First-principles data

formula & symmetry & functional & electrons per atom (filled shells, Ir 5d) & band centre from the Fermi level (filled shells, Ir 5d) [eV] & electrons per atom (filled shells, Pd 4d) & band centre from the Fermi level (filled shells, Pd 4d) [eV] & electrons per atom (filled shells, N 2p) & band centre from the Fermi level (filled shells, N 2p) [eV] \\
\hline
Ca2IrPdN & P4/mmm & r²SCAN & 7.7 & -2.97 & 9.7 & -2.13 & 4.3 & -5.34 \\